Calculated properties

## rhombohedral La2NiTe (lanthanum nickel telluride) in R-3m
PET-OMat-S (machine-learned potential) results
volume: 29.8 Å3/atom

## GeBiSe3 in P-31m
r²SCAN+D3(BJ) results
calculated VBM–CBM gap: 0.66 eV